Calculated properties

When SrNiSn3(100) surface (space group No. 107) is calculated with RPBE, the RPBE molecular adsorption energy of CO2 is -0.59 eV.
When ZrZnAl2(111) surface (space group No. 123) is calculated with RPBE, the RPBE molecular adsorption energy of CO2 is -0.46 eV.
When HfCuGe2(112) surface (space group No. 129) is calculated with RPBE, the RPBE molecular adsorption energy of CO2 is -0.22 eV.
When the (001) surface of ZrNiZn4 (space group Pmma) is calculated with RPBE, the RPBE molecular adsorption energy of CO2 is -1.21 eV.
When Ta5Ge3(213) surface (space group No. 140) is calculated with RPBE, the RPBE molecular adsorption energy of CO2 is -2.30 eV.